First-principles data

[r2SCAN+D3(BJ)] Ti₂S₃Se (C2/m, no. 12), at the lattice parameters of Zr₂S₃Se: mean distance to the nearest neighbour = 2.442 Å, mean distance from the Ti site to its 6 nearest neighbours = 2.520 Å
[DFT-r2SCAN] LiTiPdTl (F4̄3m, no. 216), at the lattice parameters of LiTiPdAl: mean distance to the nearest neighbour = 2.652 Å, mean distance from the Tl site to its 8 nearest neighbours = 2.652 Å
[DFT-PBEsol] WC-type niobium nitride, applied [112̄0]–[11̄00] shear of +3%: mean distance to the nearest neighbour = 2.205 Å, shortest distance from N to its first shell of neighbours = 2.205 Å, longest distance from N to its first shell of neighbours = 2.228 Å
[DFT-r2SCAN] BaAs₂InS₄ (I222, no. 23), at the lattice parameters of BaAu₂InS₄: mean distance to the nearest neighbour = 2.616 Å, mean distance from the As site to its 2 nearest neighbours = 2.567 Å
[DFT-r2SCAN] LiIrAs₂O₆ (R3, no. 146) (remark: doubtful: two programs disagree under PBEsol): mean distance to the nearest neighbour = 1.836 Å, lattice constant c = 16.45 Å, mean distance from As to its 6 nearest neighbours = 2.192 Å
[DFT-PBEsol] NbCuZn (Cmcm, no. 63), at the lattice parameters of NbIrZn: mean distance to the nearest neighbour = 2.604 Å, mean distance from the Cu site to its 9 nearest neighbours = 2.655 Å
[r2SCAN+D3(BJ)] SiAsH (P3m1, no. 156), at the lattice parameters of SiPH: mean distance to the nearest neighbour = 1.757 Å, mean distance from the As site to its 3 nearest neighbours = 2.307 Å
[DFT-r2SCAN] Cs₂Li₄Br₅Cl (I4̄2m, no. 121), applied [100]–[001] shear of +2.4%: mean distance to the nearest neighbour = 2.670 Å, shortest distance from Cl to its first shell of neighbours = 2.390 Å, longest distance from Cl to its first shell of neighbours = 2.401 Å